DFT results

Q: What does rev-vdW-DF2//r2SCAN+rVV10 give for an inhibitor layer of (3-aminopropyl)triethoxysilane (bound by APTES + H* → SiC7H18NO2* + C2H6O) on methylated a-SiO2 slab modeling SiOCH, bearing 2.8 Si-CH3 groups and 1.4 OH groups per nm² (1.45 nm² cell) (remark: r2SCAN+rVV10 missed its lab check on layers' densities and losses; another form might fill its gaps; one patch of a glass that a learned potential made; the slab may have a lower form; this layer may not form)?
A: The saturation coverage, until sites run out or further molecules gain over 0.6 eV less than the first is 0.7 molecules per nm².